Simulation summary

the reaction Rh(CH2CHCHCH2)(Cp)* → Rh(CH2CHCCH2)(Cp)* + H* on Rh(111) precovered with 7.6 CO per nm², 1.57 nm² cell; harmonic transition-state theory on RPBE//rev-vdW-DF2 (remark: an adsorbate's ring lies on the surface, and has nearly left its metal; may be too fast, as any rise to the separated fragments isn't counted; the reactant is unbound in this method, so this means little); log10 of the forward rate constant in s⁻¹ (200 °C) -2.2; log10 of the forward rate constant in s⁻¹ (300 °C) 0.5; log10 of the forward rate constant in s⁻¹ (400 °C) 2.4